| crystal | space group | system | method | remark | result |
|---|---|---|---|---|---|
| orthorhombic MgLiN | - | p-type transport | HSE06 + SOC | - | Seebeck coefficient at 900 K and a carrier concentration of 1e+18 cm⁻³ 845 μV K⁻¹; Seebeck coefficient at 900 K and a carrier concentration of 1e+19 cm⁻³ 647 μV K⁻¹; Seebeck coefficient at 900 K and a carrier concentration of 1e+20 cm⁻³ 449 μV K⁻¹; Seebeck coefficient at 900 K and a carrier concentration of 1e+21 cm⁻³ 256 μV K⁻¹ |
| lithium magnesium vanadium oxide LiMgVO<sub>4</sub> | Cmcm | CB electrons | r2SCAN + SOC | The electrons are so heavy that they may hop rather than move in bands, which the calculation assumes | Seebeck coefficient at 900 K and a carrier concentration of 1e+18 cm⁻³ -864 μV K⁻¹; Seebeck coefficient at 900 K and a carrier concentration of 1e+19 cm⁻³ -665 μV K⁻¹; Seebeck coefficient at 900 K and a carrier concentration of 1e+20 cm⁻³ -467 μV K⁻¹; Seebeck coefficient at 900 K and a carrier concentration of 1e+21 cm⁻³ -272 μV K⁻¹ |
| calcium hafnium oxide Ca<sub>6</sub>HfO<sub>8</sub> | Fm-3m | CB electrons | r2SCAN + SOC | - | Seebeck coefficient at 900 K and a carrier concentration of 1e+18 cm⁻³ -703 μV K⁻¹; Seebeck coefficient at 900 K and a carrier concentration of 1e+19 cm⁻³ -505 μV K⁻¹; Seebeck coefficient at 900 K and a carrier concentration of 1e+20 cm⁻³ -309 μV K⁻¹; Seebeck coefficient at 900 K and a carrier concentration of 1e+21 cm⁻³ -134 μV K⁻¹ |
| potassium palladium hydride K<sub>2</sub>PdH<sub>4</sub> | I4/mmm | p-type transport | HSE06 + SOC | The holes are so heavy that they may hop rather than move in bands, which the calculation assumes | Seebeck coefficient at 900 K and a carrier concentration of 1e+18 cm⁻³ 849 μV K⁻¹; Seebeck coefficient at 900 K and a carrier concentration of 1e+19 cm⁻³ 651 μV K⁻¹; Seebeck coefficient at 900 K and a carrier concentration of 1e+20 cm⁻³ 452 μV K⁻¹; Seebeck coefficient at 900 K and a carrier concentration of 1e+21 cm⁻³ 252 μV K⁻¹ |
| CaTa2O6 | Pm-3 | holes | HSE06 + SOC | - | Seebeck coefficient at 900 K and a carrier concentration of 1e+18 cm⁻³ 863 μV K⁻¹; Seebeck coefficient at 900 K and a carrier concentration of 1e+19 cm⁻³ 665 μV K⁻¹; Seebeck coefficient at 900 K and a carrier concentration of 1e+20 cm⁻³ 467 μV K⁻¹; Seebeck coefficient at 900 K and a carrier concentration of 1e+21 cm⁻³ 269 μV K⁻¹ |
| Ca5Ta4O15 | P-3m1 | electrons | HSE06 + SOC | - | Seebeck coefficient at 900 K and a carrier concentration of 1e+18 cm⁻³ -730 μV K⁻¹; Seebeck coefficient at 900 K and a carrier concentration of 1e+19 cm⁻³ -532 μV K⁻¹; Seebeck coefficient at 900 K and a carrier concentration of 1e+20 cm⁻³ -338 μV K⁻¹; Seebeck coefficient at 900 K and a carrier concentration of 1e+21 cm⁻³ -161 μV K⁻¹ |
| Au<sub>2</sub>BaSiS<sub>4</sub> | I222 | CB electrons | r2SCAN + SOC | - | Seebeck coefficient at 900 K and a carrier concentration of 1e+18 cm⁻³ -505 μV K⁻¹; Seebeck coefficient at 900 K and a carrier concentration of 1e+19 cm⁻³ -311 μV K⁻¹; Seebeck coefficient at 900 K and a carrier concentration of 1e+20 cm⁻³ -140 μV K⁻¹ |
| RhPSe | P2<sub>1</sub>3 | CB electrons | r2SCAN + SOC | The undoped crystal's own electrons and holes change the coefficient by 10 μV/K or more up to 10¹⁸ per cm³ at 900 K, and the second set's often at heavier doping and lower temperature too. Those values hang on the gap, and on giving electrons and holes the same relaxation time. r2SCAN usually makes a gap too narrow. HSE06 gives these bands a gap of 1.79 eV | Seebeck coefficient at 900 K and a carrier concentration of 1e+18 cm⁻³ -715 μV K⁻¹; Seebeck coefficient at 900 K and a carrier concentration of 1e+19 cm⁻³ -652 μV K⁻¹; Seebeck coefficient at 900 K and a carrier concentration of 1e+20 cm⁻³ -455 μV K⁻¹; Seebeck coefficient at 900 K and a carrier concentration of 1e+21 cm⁻³ -258 μV K⁻¹ |
| CdZn4Te4Se | Imm2 | holes | HSE06 + SOC | - | Seebeck coefficient at 900 K and a carrier concentration of 1e+18 cm⁻³ 612 μV K⁻¹; Seebeck coefficient at 900 K and a carrier concentration of 1e+19 cm⁻³ 415 μV K⁻¹; Seebeck coefficient at 900 K and a carrier concentration of 1e+20 cm⁻³ 226 μV K⁻¹; Seebeck coefficient at 900 K and a carrier concentration of 1e+21 cm⁻³ 83 μV K⁻¹ |
| KDP-type NH<sub>6</sub>AsO<sub>4</sub> | - | p-type transport | HSE06 + SOC | The holes are so heavy that they may hop rather than move in bands, which the calculation assumes | Seebeck coefficient at 900 K and a carrier concentration of 1e+18 cm⁻³ 872 μV K⁻¹; Seebeck coefficient at 900 K and a carrier concentration of 1e+19 cm⁻³ 673 μV K⁻¹; Seebeck coefficient at 900 K and a carrier concentration of 1e+20 cm⁻³ 475 μV K⁻¹; Seebeck coefficient at 900 K and a carrier concentration of 1e+21 cm⁻³ 275 μV K⁻¹ |
| magnesium beryllium arsenide MgBe<sub>2</sub>As<sub>2</sub> | P-3m1 | CB electrons | r2SCAN + SOC | The undoped crystal's own electrons and holes change the coefficient by 10 μV/K or more up to 10¹⁸ per cm³ at 900 K, and the second set's often at heavier doping and lower temperature too. Those values hang on the gap, and on giving electrons and holes the same relaxation time. r2SCAN usually makes a gap too narrow. HSE06 gives these bands a gap of 0.84 eV | Seebeck coefficient at 900 K and a carrier concentration of 1e+18 cm⁻³ -448 μV K⁻¹; Seebeck coefficient at 900 K and a carrier concentration of 1e+19 cm⁻³ -351 μV K⁻¹; Seebeck coefficient at 900 K and a carrier concentration of 1e+20 cm⁻³ -169 μV K⁻¹ |
| Sn<sub>7</sub>GeO<sub>16</sub> | Immm | CB electrons | HSE06 + SOC | - | Seebeck coefficient at 900 K and a carrier concentration of 1e+18 cm⁻³ -450 μV K⁻¹; Seebeck coefficient at 900 K and a carrier concentration of 1e+19 cm⁻³ -257 μV K⁻¹; Seebeck coefficient at 900 K and a carrier concentration of 1e+20 cm⁻³ -96 μV K⁻¹ |
| SrBi2Ta2O9 | I4/mmm | electrons | r2SCAN + SOC | - | Seebeck coefficient at 900 K and a carrier concentration of 1e+18 cm⁻³ -663 μV K⁻¹; Seebeck coefficient at 900 K and a carrier concentration of 1e+19 cm⁻³ -465 μV K⁻¹; Seebeck coefficient at 900 K and a carrier concentration of 1e+20 cm⁻³ -269 μV K⁻¹; Seebeck coefficient at 900 K and a carrier concentration of 1e+21 cm⁻³ -91 μV K⁻¹ |
| K2O6Si2Zn | #20 | electrons in the conduction band | HSE06 + SOC | - | Seebeck coefficient at 900 K and a carrier concentration of 1e+18 cm⁻³ -536 μV K⁻¹; Seebeck coefficient at 900 K and a carrier concentration of 1e+19 cm⁻³ -340 μV K⁻¹; Seebeck coefficient at 900 K and a carrier concentration of 1e+20 cm⁻³ -158 μV K⁻¹ |
| α-Mg<sub>2</sub>C<sub>3</sub> | - | p-type transport | HSE06 + SOC | - | Seebeck coefficient at 900 K and a carrier concentration of 1e+18 cm⁻³ 747 μV K⁻¹; Seebeck coefficient at 900 K and a carrier concentration of 1e+19 cm⁻³ 549 μV K⁻¹; Seebeck coefficient at 900 K and a carrier concentration of 1e+20 cm⁻³ 353 μV K⁻¹; Seebeck coefficient at 900 K and a carrier concentration of 1e+21 cm⁻³ 173 μV K⁻¹ |
| BeNaB<sub>3</sub>O<sub>6</sub> | Pna2<sub>1</sub> | CB electrons | HSE06 + SOC | - | Seebeck coefficient at 900 K and a carrier concentration of 1e+18 cm⁻³ -573 μV K⁻¹; Seebeck coefficient at 900 K and a carrier concentration of 1e+19 cm⁻³ -375 μV K⁻¹; Seebeck coefficient at 900 K and a carrier concentration of 1e+20 cm⁻³ -187 μV K⁻¹ |
| tugtupite (AlBeNa<sub>4</sub>Si<sub>4</sub>O<sub>12</sub>Cl) | - | CB electrons | r2SCAN + SOC | - | Seebeck coefficient at 900 K and a carrier concentration of 1e+18 cm⁻³ -550 μV K⁻¹; Seebeck coefficient at 900 K and a carrier concentration of 1e+19 cm⁻³ -353 μV K⁻¹; Seebeck coefficient at 900 K and a carrier concentration of 1e+20 cm⁻³ -168 μV K⁻¹ |
| GeSb<sub>2</sub>Se<sub>4</sub> | R3m | CB electrons | HSE06 + SOC | - | Seebeck coefficient at 900 K and a carrier concentration of 1e+18 cm⁻³ -3 μV K⁻¹; Seebeck coefficient at 900 K and a carrier concentration of 1e+19 cm⁻³ -48 μV K⁻¹; Seebeck coefficient at 900 K and a carrier concentration of 1e+20 cm⁻³ -178 μV K⁻¹; Seebeck coefficient at 900 K and a carrier concentration of 1e+21 cm⁻³ -91 μV K⁻¹ |
| titanium tin oxide Ti<sub>3</sub>SnO<sub>7</sub> | P2<sub>1</sub>/m | p-type transport | HSE06 + SOC | - | Seebeck coefficient at 900 K and a carrier concentration of 1e+18 cm⁻³ 788 μV K⁻¹; Seebeck coefficient at 900 K and a carrier concentration of 1e+19 cm⁻³ 590 μV K⁻¹; Seebeck coefficient at 900 K and a carrier concentration of 1e+20 cm⁻³ 391 μV K⁻¹; Seebeck coefficient at 900 K and a carrier concentration of 1e+21 cm⁻³ 191 μV K⁻¹ |
| BaZnS2 | Pnma | holes | r2SCAN + SOC | - | Seebeck coefficient at 900 K and a carrier concentration of 1e+18 cm⁻³ 678 μV K⁻¹; Seebeck coefficient at 900 K and a carrier concentration of 1e+19 cm⁻³ 480 μV K⁻¹; Seebeck coefficient at 900 K and a carrier concentration of 1e+20 cm⁻³ 285 μV K⁻¹; Seebeck coefficient at 900 K and a carrier concentration of 1e+21 cm⁻³ 115 μV K⁻¹ |
| lanthanum tantalum oxide LaTa<sub>7</sub>O<sub>19</sub> | P-6c2 | CB electrons | r2SCAN + SOC | - | Seebeck coefficient at 900 K and a carrier concentration of 1e+18 cm⁻³ -731 μV K⁻¹; Seebeck coefficient at 900 K and a carrier concentration of 1e+19 cm⁻³ -532 μV K⁻¹; Seebeck coefficient at 900 K and a carrier concentration of 1e+20 cm⁻³ -335 μV K⁻¹; Seebeck coefficient at 900 K and a carrier concentration of 1e+21 cm⁻³ -147 μV K⁻¹ |
| K2HfF6 | C2/c | holes | HSE06 + SOC | The holes are so heavy that they may hop rather than move in bands, which the calculation assumes | Seebeck coefficient at 900 K and a carrier concentration of 1e+18 cm⁻³ 835 μV K⁻¹; Seebeck coefficient at 900 K and a carrier concentration of 1e+19 cm⁻³ 637 μV K⁻¹; Seebeck coefficient at 900 K and a carrier concentration of 1e+20 cm⁻³ 438 μV K⁻¹; Seebeck coefficient at 900 K and a carrier concentration of 1e+21 cm⁻³ 236 μV K⁻¹ |
| AgCuZnSiTe4 | I-4 | electrons | HSE06 + SOC | - | Seebeck coefficient at 900 K and a carrier concentration of 1e+18 cm⁻³ -494 μV K⁻¹; Seebeck coefficient at 900 K and a carrier concentration of 1e+19 cm⁻³ -351 μV K⁻¹; Seebeck coefficient at 900 K and a carrier concentration of 1e+20 cm⁻³ -174 μV K⁻¹; Seebeck coefficient at 900 K and a carrier concentration of 1e+21 cm⁻³ -74 μV K⁻¹ |
| lanthanum fluoride LaF<sub>3</sub> | P6<sub>3</sub>cm | p-type transport | HSE06 + SOC | - | Seebeck coefficient at 900 K and a carrier concentration of 1e+18 cm⁻³ 804 μV K⁻¹; Seebeck coefficient at 900 K and a carrier concentration of 1e+19 cm⁻³ 605 μV K⁻¹; Seebeck coefficient at 900 K and a carrier concentration of 1e+20 cm⁻³ 408 μV K⁻¹; Seebeck coefficient at 900 K and a carrier concentration of 1e+21 cm⁻³ 219 μV K⁻¹ |
| calcium indium oxide CaIn<sub>2</sub>O<sub>4</sub> | Pnma | p-type transport | HSE06 + SOC | - | Seebeck coefficient at 900 K and a carrier concentration of 1e+18 cm⁻³ 865 μV K⁻¹; Seebeck coefficient at 900 K and a carrier concentration of 1e+19 cm⁻³ 667 μV K⁻¹; Seebeck coefficient at 900 K and a carrier concentration of 1e+20 cm⁻³ 469 μV K⁻¹; Seebeck coefficient at 900 K and a carrier concentration of 1e+21 cm⁻³ 270 μV K⁻¹ |
| ErAgPb intermetallic | P-62m | p-type transport | r2SCAN + SOC | The undoped crystal's own electrons and holes change the coefficient by 10 μV/K or more up to 10²⁰ per cm³ at 300 K, up to 10²¹ at 600 K and up to 10²¹ at 900 K, and the second set's often at heavier doping and lower temperature too. Those values, of which some even have their sign reversed, hang on the overlap, and on giving electrons and holes the same relaxation time. r2SCAN can close a real gap. In the DFT code and without spin-orbit coupling, HSE06 gives these bands no gap | Seebeck coefficient at 900 K and a carrier concentration of 1e+18 cm⁻³ -4 μV K⁻¹; Seebeck coefficient at 900 K and a carrier concentration of 1e+19 cm⁻³ -3 μV K⁻¹; Seebeck coefficient at 900 K and a carrier concentration of 1e+20 cm⁻³ 2 μV K⁻¹; Seebeck coefficient at 900 K and a carrier concentration of 1e+21 cm⁻³ 47 μV K⁻¹ |
| Zn<sub>2</sub>Li<sub>3</sub>SbO<sub>6</sub> | C2/m | p-type transport | HSE06 + SOC | - | Seebeck coefficient at 900 K and a carrier concentration of 1e+18 cm⁻³ 883 μV K⁻¹; Seebeck coefficient at 900 K and a carrier concentration of 1e+19 cm⁻³ 685 μV K⁻¹; Seebeck coefficient at 900 K and a carrier concentration of 1e+20 cm⁻³ 487 μV K⁻¹; Seebeck coefficient at 900 K and a carrier concentration of 1e+21 cm⁻³ 291 μV K⁻¹ |
| palladium zinc selenide Pd<sub>5</sub>ZnSe | P4/mmm | p-type transport | r2SCAN + SOC | The undoped crystal's own electrons and holes change the coefficient by 10 μV/K or more up to 10²¹ per cm³ at 300 K, up to 10²¹ at 600 K and up to 10²¹ at 900 K, and the second set's often at heavier doping and lower temperature too. Those values hang on the overlap, and on giving electrons and holes the same relaxation time. r2SCAN can close a real gap. HSE06 gives these bands no gap | Seebeck coefficient at 900 K and a carrier concentration of 1e+18 cm⁻³ 36 μV K⁻¹; Seebeck coefficient at 900 K and a carrier concentration of 1e+19 cm⁻³ 36 μV K⁻¹; Seebeck coefficient at 900 K and a carrier concentration of 1e+20 cm⁻³ 36 μV K⁻¹; Seebeck coefficient at 900 K and a carrier concentration of 1e+21 cm⁻³ 35 μV K⁻¹ |
| ZnCaSrSbAs | Cmc2<sub>1</sub> | p-type transport | HSE06 + SOC | - | Seebeck coefficient at 900 K and a carrier concentration of 1e+18 cm⁻³ 485 μV K⁻¹; Seebeck coefficient at 900 K and a carrier concentration of 1e+19 cm⁻³ 334 μV K⁻¹; Seebeck coefficient at 900 K and a carrier concentration of 1e+20 cm⁻³ 168 μV K⁻¹ |
| 3R-WS2 | R3m | holes | r2SCAN + SOC | The undoped crystal's own electrons and holes change the coefficient by 10 μV/K or more up to 10¹⁸ per cm³ at 900 K, and the second set's often at heavier doping and lower temperature too. Those values hang on the gap, and on giving electrons and holes the same relaxation time. r2SCAN usually makes a gap too narrow. HSE06 gives these bands a gap of 1.45 eV | Seebeck coefficient at 900 K and a carrier concentration of 1e+18 cm⁻³ 545 μV K⁻¹; Seebeck coefficient at 900 K and a carrier concentration of 1e+19 cm⁻³ 390 μV K⁻¹; Seebeck coefficient at 900 K and a carrier concentration of 1e+20 cm⁻³ 202 μV K⁻¹; Seebeck coefficient at 900 K and a carrier concentration of 1e+21 cm⁻³ 85 μV K⁻¹ |
| Zn<sub>3</sub>GeF<sub>8</sub> | Cm | CB electrons | HSE06 + SOC | - | Seebeck coefficient at 900 K and a carrier concentration of 1e+18 cm⁻³ -719 μV K⁻¹; Seebeck coefficient at 900 K and a carrier concentration of 1e+19 cm⁻³ -520 μV K⁻¹; Seebeck coefficient at 900 K and a carrier concentration of 1e+20 cm⁻³ -323 μV K⁻¹; Seebeck coefficient at 900 K and a carrier concentration of 1e+21 cm⁻³ -129 μV K⁻¹ |
| CuY<sub>3</sub>GeS<sub>7</sub> | P6<sub>3</sub> | p-type transport | r2SCAN + SOC | - | Seebeck coefficient at 900 K and a carrier concentration of 1e+18 cm⁻³ 712 μV K⁻¹; Seebeck coefficient at 900 K and a carrier concentration of 1e+19 cm⁻³ 514 μV K⁻¹; Seebeck coefficient at 900 K and a carrier concentration of 1e+20 cm⁻³ 316 μV K⁻¹; Seebeck coefficient at 900 K and a carrier concentration of 1e+21 cm⁻³ 126 μV K⁻¹ |